[DFT (r2SCAN)] La5InSn2 [I4/mcm]: 5p-projected electron count per In site in the occupied bands = 2.2, In 5p-band center vs. EF (occupied states) = -1.31 eV, 5s-projected electron count per Sn site in the occupied bands = 1.4, Sn 5s-band center vs. EF (occupied states) = -7.07 eV, 5p-projected electron count per Sn site in the occupied bands = 3.0, Sn 5p-band center vs. EF (occupied states) = -1.77 eV
[r2SCAN+rVV10] Au2BiSb3 [R-3]: bulk resistivity times mean free path along the axis where the product is largest = 18.9 ×10⁻¹⁶ Ω m²
[DFT (r2SCAN)] C14 CaAl2 [P63/mmc]: smallest aluminum–aluminum separation d_min = 2.78 Å, first-neighbor distance r(Ca–Al) = 3.29 Å
[DFT (r2SCAN)] LaNiGa2Ge [Imm2]: V/N = 18.4 Å3/atom
[DFT (r2SCAN)] V4Sn2CN [P-3m1]: formation energy from the elements = -0.55 eV atom⁻¹
[r2SCAN+rVV10] C9H12N2O [P2_1]: formation energy from the elements = -0.20 eV atom⁻¹
[r2SCAN+U+rVV10] CsPbVBr6 [C2]: CBM effective mass = 17.00 m0
[r2SCAN+rVV10] BaLaO2I [P2_1/m]: computed band-gap energy = 4.03 eV
[DFT (r2SCAN)] Ca2ZrO4 [Pbam]: elastic stiffness C11 = 264 GPa, elastic stiffness C12 = 86.6 GPa, elastic stiffness C13 = 63.8 GPa, elastic stiffness C22 = 179 GPa, elastic stiffness C23 = 90.0 GPa, elastic stiffness C33 = 298 GPa
[DFT (r2SCAN)] Yb4(AsO2)2(AsO3)(AsO4) [P1]: N(EF) with SOC = 0.71 per eV per atom
[DFT (r2SCAN)] ZnRhF7 [Imma]: K0 = 20 GPa
[r2SCAN+rVV10] alpha-gallium germanium telluride: Pugh ratio (K/G) = 1.45, longitudinal elastic wave velocity (vl) = 3.43 km/s, shear wave velocity = 2.05 km/s, Debye-averaged speed of sound = 2.27 km/s, Debye temperature = 224 K, amorphous limit of the lattice thermal conductivity = 0.46 W/m·K
[DFT (r2SCAN)] NiAs-type iron monoantimonide [P6_3/mmc]: net magnetization = 0.00 μB per atom
[DFT (r2SCAN)] ZrPtCuZn [F-43m]: V/N = 15.7 Å3/atom
[r2SCAN+rVV10 shifted to the HSE06 gap] CsRb3Cu2As2 [Pm]: RI (long-wavelength limit) = 2.48, electronic dielectric constant = 6.14, real refractive index (589 nm) = 2.94, long-wavelength Δn = 0.301, refractive-index anisotropy at 589 nm = 0.672, threshold energy for direct absorption of 1 per micrometer = 1.96 eV
[r2SCAN+rVV10] NaTl2US4 [P2/m]: energy above the hull (EAH) = 13 meV/atom, cohesion energy = 4.18 eV atom⁻¹, ρ = 6.48 g/cc, formation energy per atom including spin-orbit coupling = -1.130 eV atom⁻¹
[DFT (r2SCAN)] YMn2GeC [Cmcm]: elastic stiffness C11 = 186 GPa, elastic stiffness C12 = 67.7 GPa, elastic stiffness C13 = 74.4 GPa, elastic stiffness C22 = 164 GPa, elastic stiffness C23 = 24.6 GPa, elastic stiffness C33 = 206 GPa
[DFT (r2SCAN)] CuInGeS4 [I-4]: CBM effective mass = 0.25 m0
[r2SCAN+rVV10] C14H10O2N2Br2 [P-1]: modulus of the nitrogen nuclear quadrupole coupling e²Qq/h = 4.22 MHz, N NQR frequency ν_NQR (highest line) = 3.62 MHz, Vzz(Br) = 73.5 ×10²¹ V/m², bromine electric field gradient (EFG) asymmetry parameter = 0.06, modulus of the bromine nuclear quadrupole coupling e²Qq/h = 549 MHz, Br NQR frequency ν_NQR (highest line) = 275 MHz
[r2SCAN+rVV10 shifted to the HSE06 gap] Tl3TaS4 [I-43m]: threshold energy for direct absorption of 10 per micrometer = 3.51 eV, direct absorption coefficient at 589 nm = 0.00 per μm, ideal PCE at 0.5 μm absorber thickness (direct transitions only) = 1.6 %
[r2SCAN+U] Li3Nb2VO6 [C2/m]: CBM effective mass = 2.30 m0
[r2SCAN+rVV10 shifted to the HSE06 gap] C5H9N2O8Tm [C222_1]: RI (long-wavelength limit) = 1.60, electronic dielectric constant = 2.54, real refractive index (589 nm) = 1.61, long-wavelength Δn = 0.059, refractive-index anisotropy at 589 nm = 0.060, Abbe number (νd) = 51
[DFT (r2SCAN)] Ti6NiP2 [P-62m]: K0 = 160 GPa
[r2SCAN+rVV10] Sr2PdBr [P2_1/m]: unscreened plasma energy of the conduction electrons = 2.41 eV, lowest of the three principal unscreened plasma energies = 1.45 eV, lowest-energy plasmon = 8.33 eV, solar energy absorption of an opaque layer = 60 %, light transmittance τv of a 10 nm layer = 60 %, hyperbolic bandwidth = 0.24 eV